Simulation summary

| compound | space group | system | theory | theoretical band gap [eV] |
|---|---|---|---|---|
| RuRh3 | Cmmm | - | PBEsol | 0.00 |
| Bi2O2Se | No. 139 | +1.2% shear strain between [100] and [001] | DD-PBE0 | 0.81 |
| MgCs2H4 | No. 139 | -2.4% biaxial strain in the (100) plane | HISS | 4.49 |
| Ga7InSe6S2 | No. 156 | +2% uniaxial strain along [11-20], other dimensions held | r²SCAN+D3(BJ) | 1.18 |